Calculated properties

Task: estimate the r2SCAN result for vanadium replacing Ga in Ga1 In1 O4 Zn1 (space group P2/m) (with its cations ordered, net spin 0 μB at charge +2 and 1 μB at charge +1) (remark: such energies were too low in their lab check).
Answer: vertical absorption energy for exciting an electron from the defect at charge +1 to the conduction band 1.64 eV and vertical luminescence energy for valence-band hole capture, initial defect charge +1 0.15 eV

Task: estimate the DD-r2SCAN result for interstitial F in monoclinic ZrO2 (space group P21/c) (net spin 2 μB at charge +1 and 1 μB at charge 0, in a metastable form at charge 0) (remark: the same atoms are lower as another defect; the host also self-traps holes; such values missed their lab check).
Answer: vertical photoionisation energy for hole release from charge state +1 2.69 eV

Task: estimate the r2SCAN result for a Co interstitial in baddeleyite-type HfO$_2$ (net spin 1 μB at charge 0 and 0 μB at charge -1) (remark: such energies were too low in their lab check).
Answer: vertical absorption energy for exciting an electron from the defect at charge -1 to the conduction band 1.52 eV

Task: estimate the HSE06 result for Cu replacing In in bixbyite In$_2$O$_3$ (on the In site with 6 O neighbours at a mean 2.18 Å, net spin 2 μB at charge 0 and 1 μB at charge -1, in a metastable form at charge -1) (remark: such energies were too low in their lab check).
Answer: vertical absorption energy for exciting an electron from the defect at charge -1 to the conduction band 1.78 eV

Task: estimate the HISS result for Sb replacing Si in β-Si$_3$N$_4$ (net spin 1 μB at charge -2 and 0 μB at charge -3) (remark: it has rearranged away from the named sites; such values missed their lab check).
Answer: vertical absorption energy for exciting an electron from the defect at charge -3 to the conduction band 2.42 eV and vertical luminescence energy for valence-band hole capture, initial defect charge -3 4.20 eV

Q: What does HISS give for C replacing O in α-quartz SiO$_2$ (space group P3$_2$21) (net spin 1 μB at charge -1 and 0 μB at charge -2) (remark: such values missed their lab check)?
A: The vertical absorption energy for exciting an electron from the defect at charge -2 to the conduction band is 4.28 eV and the vertical luminescence energy for valence-band hole capture, initial defect charge -2 is 4.70 eV.

Q: What does HSE06 give for Cr replacing Ga in β-Ga$_2$O$_3$ (on the Ga site with 4 O neighbours at a mean 1.84 Å, net spin 1 μB at charge +2 and 2 μB at charge +1, in a metastable form at charge +1) (remark: the host also self-traps holes; such energies were too low in their lab check)?
A: The vertical photoionisation energy for hole release from charge state +2 is 2.28 eV.

Task: estimate the HSE06 result for Os on Ga's site in wurtzite GaN (space group P63mc) (net spin 0 μB at charge +1 and 1 μB at charge 0) (remark: such energies were too low in their lab check).
Answer: vertical absorption energy for exciting an electron from the defect at charge 0 to the conduction band 1.03 eV and vertical luminescence energy for valence-band hole capture, initial defect charge 0 2.19 eV

Q: What does r2SCAN give for a C vacancy defect in 4H-SiC (space group P6$_3$mc) (on the quasi-cubic site of C, net spin 1 μB at charge -1 and 0 μB at charge -2) (remark: one charge is never the lowest (negative U); this level is far from its measurements; such energies were too low in their lab check)?
A: The vertical absorption energy for exciting an electron from the defect at charge -2 to the conduction band is 0.82 eV and the vertical luminescence energy for valence-band hole capture, initial defect charge -2 is 1.79 eV.

Q: What does r2SCAN give for Mn replacing La in hexagonal La$_2$O$_3$ (space group P$\bar{3}$m1) (net spin 1 μB at charge +3 and 2 μB at charge +2) (remark: the spin is unsure; may be a broken-symmetry spin state; one charge would lose its carrier to a band; the host also self-traps holes; such energies were too low in their lab check)?
A: The vertical photoionisation energy for hole release from charge state +3 is 0.56 eV.